Simulation summary

| Crystal | Space group | Case | Functional | Theoretical band gap [eV] |
|---|---|---|---|---|
| trigonal Ga2SSe | P3m1, #156 | -1.5% biaxial strain in the (0001) plane | r²SCAN+rVV10 | 1.69 |